Simulation summary

Crystal & System & Theory & Lowest Ce–F WBI & WBI_max(Ce–F) & Ce–OH Wiberg bond index & Wiberg bond order between Ce and coordinated water \\
\hline
aqueous [CeF4(OH)(H2O)]²⁻ & octahedral, doublet & ωB97M-V/SMD//B3LYP-D4 with no outer waters & 0.55 & 0.59 & 0.67 & 0.20 \\